Computed values

Within PBE, neutral v_{Sn} (next to 6 Se) in a sheet of Sn3SSe5 (27-atom cell) (remark: doubtful) is found to have a net spin moment of the cell of 0.461 μB and a largest spin moment on one atom of 0.120 μB.

Within r2SCAN, neutral Pt_{Hf} in Hf2PtNiGe2 (space group P-4m2, tetragonal) (24-atom cell) is found to have a net spin moment of the cell of 0.001 μB and a largest spin moment on one atom of 0.000 μB.